DFT results

HSE06 on r2SCAN geometries run on amorphous In-Ga-O with In:Ga = 1:5, Ga atom (neighbours O at 1.85, 1.88, 1.92 and 2.00 Å; nearest metal Ga at 3.18 Å; 1.77 Å from the defect) at an O vacancy (charge +1; the missing O was bonded to 1 In and 2 Ga; nearest metals Ga at 1.8 Å, In at 2.0 Å, Ga at 2.5 Å, Ga at 3.4 Å and Ga at 3.5 Å) (remark: not checked against measurements; a learned potential made the glass; this method's Ga and In couplings were 30 to 70% too small in two measured radicals; the isotropic part lacks core polarization) finished: isotropic hyperfine coupling a_iso of gallium-69 = 464 MHz, ⁶⁹Ga hyperfine tensor principal component with the smallest absolute value = 449 MHz, intermediate-magnitude principal value of the ⁶⁹Ga hyperfine tensor = 451 MHz, ⁶⁹Ga HFC tensor principal value of greatest magnitude = 492 MHz
HSE06 on r2SCAN geometries run on reduced-density amorphous InGaZnO4 (ρ = 5.24 g cm⁻³), Ga atom (neighbours O at 1.88, 1.94, 2.00 and 2.04 Å; H at 1.59 Å; nearest metal Zn at 3.06 Å; 1.59 Å from the defect) at an O vacancy holding one H (charge 0; as H on metal; the missing O was bonded to 2 Ga and 1 Zn; nearest metals Ga at 1.8 Å, Ga at 2.0 Å, Zn at 2.3 Å, In at 3.4 Å and In at 3.9 Å) (remark: not checked against measurements; a learned potential made the glass; it may ionize in a larger cell; this method's Ga and In couplings were 30 to 70% too small in two measured radicals; the isotropic part lacks core polarization; this form is never the stable one in HSE06) finished: isotropic hyperfine coupling a_iso of gallium-69 = 287 MHz, ⁶⁹Ga hyperfine tensor principal component with the smallest absolute value = 274 MHz, intermediate-magnitude principal value of the ⁶⁹Ga hyperfine tensor = 275 MHz, ⁶⁹Ga HFC tensor principal value of greatest magnitude = 313 MHz
LAK on r2SCAN geometries run on amorphous Ga2O3, Ga atom (neighbours O at 1.87, 1.92, 1.92, 1.94 and 1.96 Å; nearest metal Ga at 2.84 Å; 4.3 Å from the defect) at interstitial H (charge 0; as a hydroxyl; nearest metals Ga at 2.1 Å, Ga at 2.4 Å, Ga at 2.6 Å, Ga at 2.9 Å and Ga at 3.4 Å) (remark: not checked against measurements; a learned potential made the glass; the isotropic part lacks core polarization; this form is never the stable one in HSE06) finished: isotropic hyperfine coupling a_iso of gallium-69 = 36.3 MHz, ⁶⁹Ga hyperfine tensor principal component with the smallest absolute value = 35.2 MHz, intermediate-magnitude principal value of the ⁶⁹Ga hyperfine tensor = 36.4 MHz, ⁶⁹Ga HFC tensor principal value of greatest magnitude = 37.2 MHz
r2SCAN meta-GGA run on non-crystalline In–Ga–Zn oxide with [In]:[Ga]:[Zn] = 1:4:1, Ga atom (neighbours O at 1.81, 1.85, 1.86 and 1.92 Å; nearest metal Ga at 2.90 Å; 4.75 Å from the defect) at an O vacancy (charge +1; the missing O was bonded to 1 In, 2 Ga and 1 Zn; nearest metals In at 2.1 Å, Ga at 2.4 Å, Zn at 2.6 Å, Ga at 2.8 Å and Zn at 3.2 Å) (remark: not checked against measurements; a learned potential made the glass; this method's Ga and In couplings were 30 to 70% too small in two measured radicals; the isotropic part lacks core polarization; this form is never the stable one in HSE06) finished: isotropic hyperfine coupling a_iso of gallium-69 = 98.0 MHz, ⁶⁹Ga hyperfine tensor principal component with the smallest absolute value = 96.0 MHz, intermediate-magnitude principal value of the ⁶⁹Ga hyperfine tensor = 96.0 MHz, ⁶⁹Ga HFC tensor principal value of greatest magnitude = 104 MHz
HSE06 on r2SCAN geometries run on amorphous Ga-Zn-O with Ga:Zn = 5:1, Ga atom (neighbours O at 1.85, 1.85, 1.86, 1.89 and 2.29 Å; nearest metal Ga at 3.00 Å; 3.01 Å from the defect) at interstitial H (charge 0; as H on metal; nearest metals Ga at 2.0 Å, Ga at 2.4 Å, Ga at 2.9 Å, Ga at 3.0 Å and Ga at 3.0 Å) (remark: a learned potential made the glass; this method's Ga and In couplings were 30 to 70% too small in two measured radicals; the isotropic part lacks core polarization; this form is never the stable one in HSE06) finished: isotropic hyperfine coupling a_iso of gallium-69 = -14.6 MHz, ⁶⁹Ga hyperfine tensor principal component with the smallest absolute value = -13.7 MHz, intermediate-magnitude principal value of the ⁶⁹Ga hyperfine tensor = -14.6 MHz, ⁶⁹Ga HFC tensor principal value of greatest magnitude = -15.5 MHz
LAK on r2SCAN geometries run on amorphous Ga-Zn-O with Ga:Zn = 1:1, Ga atom (neighbours O at 1.80, 1.84, 1.84 and 1.85 Å; nearest metal Zn at 2.79 Å; 3.42 Å from the defect) at an O vacancy holding one H (charge 0; as H on metal; the missing O was bonded to 1 Ga and 3 Zn; nearest metals Zn at 1.7 Å, Zn at 2.0 Å, Ga at 2.2 Å, Zn at 2.7 Å and Ga at 3.3 Å) (remark: not checked against measurements; a learned potential made the glass; the isotropic part lacks core polarization; this form is never the stable one in HSE06) finished: isotropic hyperfine coupling a_iso of gallium-69 = -38.8 MHz, ⁶⁹Ga hyperfine tensor principal component with the smallest absolute value = -37.8 MHz, intermediate-magnitude principal value of the ⁶⁹Ga hyperfine tensor = -38.3 MHz, ⁶⁹Ga HFC tensor principal value of greatest magnitude = -40.3 MHz
LAK on r2SCAN geometries run on amorphous In-Ga-Zn oxide (In:Ga:Zn = 1:3:2), Ga atom (neighbours O at 1.83, 1.85 and 1.91 Å; H at 1.62 Å; nearest metal Ga at 2.86 Å; 1.62 Å from the defect) at an O vacancy holding one H (charge 0; as H on metal; the missing O was bonded to 1 In and 3 Ga; nearest metals Ga at 1.7 Å, In at 2.2 Å, Ga at 2.3 Å, Ga at 2.4 Å and Ga at 3.0 Å) (remark: not checked against measurements; a learned potential made the glass; the isotropic part lacks core polarization; this form is never the stable one in HSE06) finished: isotropic hyperfine coupling a_iso of gallium-69 = 192 MHz, ⁶⁹Ga hyperfine tensor principal component with the smallest absolute value = 176 MHz, intermediate-magnitude principal value of the ⁶⁹Ga hyperfine tensor = 177 MHz, ⁶⁹Ga HFC tensor principal value of greatest magnitude = 225 MHz